VMo4 (space group R-3m) by r2SCAN -> shortest Mo–Mo distance 2.68 Å, shortest V–Mo bond length 2.70 Å
Zr2Nb4Au3C3 (space group C2/c, monoclinic) by r2SCAN -> shortest Nb–C bond length 2.15 Å, shortest Zr–C bond length 2.34 Å, shortest Nb–Au bond length 2.88 Å
Rh8Ir2Pt (space group C2/m, monoclinic) by r2SCAN -> shortest Rh–Ir bond length 2.67 Å, shortest Rh–Rh distance 2.67 Å, shortest Rh–Pt bond length 2.72 Å
Pb2GaAlS5 (space group Cmc21, orthorhombic) by r2SCAN -> shortest Ga–S bond length 2.21 Å, shortest Al–S bond length 2.39 Å, shortest Pb–S bond length 2.76 Å
CaFe5Si3 (space group Cmcm) by r2SCAN -> shortest Fe–Si bond length 2.31 Å, shortest Ca–Si bond length 2.98 Å
RaMnO2 (space group P3121, trigonal) by r2SCAN+U -> shortest Mn–O bond length 1.98 Å, shortest Ra–O bond length 2.79 Å
CuCoAlO4 (space group P4122) by r2SCAN+U -> shortest Al–O bond length 1.90 Å, shortest Co–O bond length 1.94 Å, shortest Cu–O bond length 1.99 Å
Sm2TbIn3Te6 (space group C2/m) by r2SCAN+rVV10 -> shortest Tb–Te bond length 3.10 Å, shortest Sm–Te bond length 3.13 Å, shortest In–Te bond length 3.36 Å
MgZrRh2 (space group Fm-3m, cubic) by r2SCAN -> shortest Mg–Rh bond length 2.76 Å, shortest Zr–Rh bond length 2.76 Å
Sr4GaSi3 (space group Pmm2, orthorhombic) by r2SCAN -> shortest Si–Si distance 2.51 Å, shortest Ga–Si bond length 2.55 Å, shortest Sr–Si bond length 3.28 Å, shortest Sr–Ga bond length 3.29 Å
InSbO4 (space group P21/c) by r2SCAN -> shortest Sb–O bond length 1.95 Å, shortest In–O bond length 2.09 Å
Li3Ce2PuS6 (space group C2/m, monoclinic) by r2SCAN -> shortest Li–S bond length 2.72 Å, shortest Pu–S bond length 2.80 Å, shortest Ce–S bond length 2.84 Å